{"compound": "ZrHfO2Se2", "space_group": "R3, #146", "system": "gap: HSE06, wavelength: 589, thickness: 500", "method": "an independent-particle absorption spectrum with spin-orbit coupling (r²SCAN, with HSE06's shift)", "calculated optical absorption edge minus bandgap (with SOC) [eV]": 0.55, "refractive index n at 589 nm (with SOC)": 2.89, "SOC-included refractive-index anisotropy Δn at 589 nm": 0.000}
{"compound": "Zn6Ge3Se5S7", "space_group": "Cm", "system": "gap: HSE06, wavelength: 589, thickness: 500", "method": "an independent-particle absorption spectrum with spin-orbit coupling (r²SCAN, with HSE06's shift)", "calculated optical absorption edge minus bandgap (with SOC) [eV]": 0.00, "refractive index n at 589 nm (with SOC)": 2.57, "SOC-included refractive-index anisotropy Δn at 589 nm": 0.049}
{"compound": "Au3AgSe2", "space_group": "R-3m, #166", "system": "gap: HSE06, wavelength: 589, thickness: 500", "method": "an independent-particle absorption spectrum with spin-orbit coupling (r²SCAN, with HSE06's shift)", "calculated optical absorption edge minus bandgap (with SOC) [eV]": 0.41, "refractive index n at 589 nm (with SOC)": 4.19, "SOC-included refractive-index anisotropy Δn at 589 nm": 0.902}
{"compound": "Pb3MgNb2O9", "space_group": "Cmmm", "system": "gap: HSE06, wavelength: 589, thickness: 500", "method": "an independent-particle absorption spectrum with spin-orbit coupling (PBE, with HSE06's shift)", "calculated optical absorption edge minus bandgap (with SOC) [eV]": 0.21, "spread of the absorption onset energy E_onset between polarisations (with SOC) [eV]": 0.06, "α_SOC(589 nm) [per μm]": 0.00, "maximum theoretical photovoltaic efficiency of a 500 nm thick absorber layer including spin-orbit coupling [%]": 2.6, "refractive index n at 589 nm (with SOC)": 2.78, "SOC-included refractive-index anisotropy Δn at 589 nm": 0.081}